DFT results

Ti3Ir2Pt (space group P4/mmm)
functional: revTPSS
average DOS within approximately ±0.2 eV of the Fermi level: 0.988 states/eV per atom

ordered AlAs0.2Sb0.8 (space group Imm2)
functional: GGA-PBEsol
polycrystalline longitudinal sound velocity: 4.843 km s⁻¹
transverse wave speed c_T in a polycrystalline solid: 2.711 km s⁻¹
Θ_D (elastic): 296.0 K

Cu1 Sb2 Zn1 (space group Amm2)
functional: PET-OMat-S (machine-learned potential)
ΔE_f: 0.06 eV atom⁻¹

ZrRhCuSn (space group F-43m)
functional: MACE-MPA-0 (machine-learned potential)
remark: without LO-TO splitting
maximum zone-center phonon frequency (no LO-TO splitting): 180 cm^-1

Ba1 Hf1 Na2 S1 Se3 (space group Cm)
functional: BEEF-vdW
hole conductivity effective mass (directional harmonic mean): 1.023 m0

4H-tin disulfide (space group P63mc), +1.5% biaxial strain in the (0001) plane
functional: DD-RSH-CAM
computed direct gap E_g,dir: 2.643 eV
experimental value: unstrained SnS2 (CdI2 type (C6), P-3m1): smallest direct gap 2.88 eV (direct transition, optical absorption)

Mg2 Sn2 Sr1 (space group I4/mmm)
functional: GGA-PBEsol
bulk elastic modulus: 42 GPa

O8 Si2 Ta1 Y1 (space group I-4m2)
functional: LAK
computed direct gap E_g,dir: 4.171 eV

K1 La1 O6 Ti2 (space group Imm2)
functional: BEEF-vdW
conduction-band effective mass: 1.02 m0

Au1 Ca2 Pd1 (space group Fm-3m)
functional: HSE
ΔE_f: -0.74 eV atom⁻¹

In1 La1 N3 Sc1 (space group P2/m)
functional: HISS
computed direct gap E_g,dir: 2.156 eV

Lu1 Sc1 Se2 (space group P4/mmm)
functional: HSE
mean atomic volume: 21.3 Å^3/atom